thorium orthogermanate (#125)
functional: DFT-r2SCAN
formation energy per atom: -2.98 eV/atom

MoMnOsGa (I-4m2)
functional: DFT-r2SCAN
modulus of rigidity (G): 44 GPa
Young's modulus of elasticity: 123 GPa

Gd3LuS6 (#51)
functional: r²SCAN+rVV10
largest local moment: 6.97 μB
magnetisation μ_0M: 0.36 T
E(lowest non-FM order) − E(FM): -2 meV per magnetic atom

Ra2GaNbO6 (Fm-3m)
functional: DFT-r2SCAN
volume per atom: 13.7 Å^3/atom

K2MnRuO4 (#10)
functional: r²SCAN+U
formation energy per atom: -1.63 eV/atom

ZnNiMnO4 (#74)
functional: DFT-r2SCAN
calculated E_gap: 0.32 eV

TbCo2B2 (#139)
functional: DFT-PBE
compression modulus: 146 GPa

TlFe2F7 (#26)
functional: r²SCAN+U
largest local moment: 4.04 μB
magnetisation μ_0M: 0.00 T
E(lowest non-FM order) − E(FM): -104.7 meV per magnetic atom